half-Heusler ErNiBi (F-43m)
functional: hybrid DFT (HSE06)
ρ: 11.10 g/cm³
energy relative to competing phases: -134 meV per atom

TiNb₂C₂ (R-3m), spin-orbit: if heavy
functional: r²SCAN with the coupling to phonons
Sommerfeld coefficient γ (r2SCAN, SOC-corrected where applicable): 3.25 mJ/(mol K²)

ordered Ba₀.₅Ca₀.₅O (Pnma)
functional: Boltzmann equation in r²SCAN
off-diagonal share of the lattice thermal conductivity at 300 K from r2SCAN Boltzmann transport: 9.68 %
κ_L anisotropy (max/min) at 300 K from the r²SCAN phonon BTE: 1.51
minimum over directions of the r2SCAN lattice thermal conductivity (LTC) at 300 K: 3.09 W m-1 K-1
mean relative phonon linewidth at 300 K (BTE, r2SCAN): 2.85 %
r2SCAN BTE lattice thermal conductivity at 300 K, averaged over x, y and z: 3.69 W m-1 K-1

Ba2CuScO4 (P4/mmm)
functional: strained cells' levels (r²SCAN, without spin-orbit coupling)
electron deformation potential: 2.0 eV

Ti₆Al₂C (Fm-3m)
functional: DFT (r2SCAN)
remark: the magnetic order is undecided
largest atom-resolved magnetic moment: 0.21 μ_B
magnetization: 0.20 T
Fermi-level spin polarization magnitude: 63 %
energy advantage of parallel spin alignment over the best alternative arrangement: 4 meV per magnetic atom

GaHf₃N₂ (P6₃/mmc)
functional: DFT (r2SCAN)
shear modulus: 130 GPa
E-modulus: 320 GPa

Zr₂NiGa₃ (Cm)
functional: G0W0@r²SCAN
inelastic lifetime τ of 2 eV electrons in the G0W0 approximation: 6.4 fs
inelastic mean free path of electrons at 2 eV from one-shot GW: 2.0 nm
inelastic mean free path of electrons at 5 eV from one-shot GW: 0.6 nm
G0W0 hole lifetime at 2 eV: 4.1 fs
G0W0 hole inelastic mean free path at 2 eV: 0.5 nm

Ta2MnB2 (P4/mbm)
functional: r²SCAN+rVV10
largest atom-resolved magnetic moment: 1.28 μ_B
magnetization: 0.00 T
Fermi-level spin polarization magnitude: 0.00 %
energy advantage of parallel spin alignment over the best alternative arrangement: -24 meV per magnetic atom

C6H2F4 (P21/c)
functional: r²SCAN+D4
crystal lattice energy: 60.7 kJ/mol
E_latt (no dispersion correction): 29.4 kJ/mol

Ga₃Te (10-14) surface (R-3m)
functional: DFT (PBEsol)
work function φ: 4.31 eV

ZnAlAsSe (R3m)
functional: G0W0 with spin-orbit coupling
computed E_g: 2.75 eV

TlZnGaO₄ (R3m)
functional: DFT (r2SCAN)
shear modulus: 50 GPa
E-modulus: 137 GPa

Ca₂GeSe₂S₂ (Ama2)
functional: r²SCAN+rVV10
ΔH_f: -1.52 eV atom⁻¹

tetradymite-type Sb₂Te₂Se (R-3m)
functional: hybrid DFT (HSE06)
p-type Fermi surface complexity factor calculated with the HSE06 hybrid functional: 0.6
minimum effective mass of holes over all directions at the HSE06 level: 0.07 m0
HSE06 hole effective mass along the heaviest direction: 0.14 m0
minimum same-k energy spacing between the topmost valence band and the next near the valence band maximum in HSE06: 1.31 eV
assured hole complexity factor calculated with the HSE06 hybrid functional: 0.6
assured m*_DOS,h (HSE06): 0.06 m0

CaBi₂ (C2/m)
functional: r²SCAN+rVV10
width of the photon-energy range with indefinite permittivity: 1.45 eV
CIE 1976 a,b chroma: 1
lightness in CIE L*a*b* colour space: 78.9
CIELAB red–green component: 1
CIE 1976 colour parameter b*: 1
minimum plasma frequency over polarization directions: 1.46 eV

Ag₂Al₂Se₃S (C2)
functional: hybrid DFT (HSE06)
HSE06 maximum zone-center phonon frequency without the non-analytical term correction: 420 cm⁻¹
HSE06 differential Raman cross section per unit volume of the most intense peak between 150 and 450 cm⁻¹: 384.6 10⁻⁹ per cm and steradian
HSE06 Raman efficiency summed over all non-longitudinal modes between 150 and 450 cm⁻¹: 819.9 10⁻⁹ per cm and steradian
area of the dominant Raman band in the 150–450 cm⁻¹ window normalised to the whole-spectrum area, from the HSE06 hybrid functional: 33 %

Ba₄PdO₆ (R-3c)
functional: DFT (r2SCAN)
volume per atom: 17.4 Å³/atom

Cs₃ErS₃ (C2/m)
functional: r²SCAN+rVV10
ρ: 4.01 g/cm³
energy relative to competing phases: 52 meV per atom

Mg₇SiN₆ (Ibam)
functional: DFT (r2SCAN)
shear modulus: 90 GPa
E-modulus: 220 GPa

Sr₂SCl₂ (P-3m1)
functional: Boltzmann equation in r²SCAN+rVV10
off-diagonal share of the lattice thermal conductivity at 300 K from r2SCAN Boltzmann transport: 12.78 %
κ_L anisotropy (max/min) at 300 K from the r²SCAN phonon BTE: 1.10
smallest principal value of the lattice thermal conductivity tensor at 300 K from the Boltzmann transport equation with r²SCAN: 1.33 W m-1 K-1
mean relative phonon linewidth at 300 K (BTE, r2SCAN): 6.06 %
r²SCAN+rVV10 κ_l,avg at T = 300 K: 1.42 W m-1 K-1

Mg₃SeS₂ (Cc)
functional: perturbation theory (r²SCAN)
ion-clamped dielectric constant passed to AMSET: 3.9

Ca₃Mg₄Sn₄ (Immm)
functional: r²SCAN+rVV10
shear modulus: 32 GPa
E-modulus: 78 GPa

Ni₂Sb₃Te (Pm)
functional: r²SCAN, intrinsic part, bands filled at 300 K
SHC for spin along the spin-current direction (r2SCAN): 220 ħ/e S/cm
r2SCAN SHC: 143 ħ/e S/cm

Ga3AlP4 (I-42m)
functional: DD-RSH-CAM with spin-orbit coupling
computed E_g: 2.32 eV